MoOCl₃(a) → MoCl₃(a) + O(a) on the Mo(110) facet was studied in harmonic transition-state theory on r2SCAN+rVV10//rev-vdW-DF2 (remark: the same calculation in rev-vdW-DF2 missed its lab check on barriers; it probably has a faster way to split; further bonds break past the saddle), where its log10 of the rate constant of the forward reaction in s⁻¹ at 200 °C equals 6.0, its log10 of the rate constant of the forward reaction in s⁻¹ at 300 °C equals 7.2, its log10 of the rate constant of the forward reaction in s⁻¹ at 400 °C equals 8.0, its log10 kb (s⁻¹ per site, unit coverages) at 300 °C equals 8.7 and its base-10 logarithm of the reactive sticking coefficient at 300 °C equals 0.0.
Within harmonic transition-state theory on r2SCAN+rVV10//rev-vdW-DF2, conversion of the ring species cyclo[CH(O)CHCHCHCH]* to cyclo[CCHCH(O)CHCH]* with release of H* onto Ir(211) (remark: the same calculation in rev-vdW-DF2 missed its lab check on barriers) is found to have a log10 of the rate constant of the forward reaction in s⁻¹ at 200 °C of 3.9, a log10 of the rate constant of the forward reaction in s⁻¹ at 300 °C of 5.5, a log10 of the rate constant of the forward reaction in s⁻¹ at 400 °C of 6.7 and a log10 kb (s⁻¹ per site, unit coverages) at 300 °C of 7.6.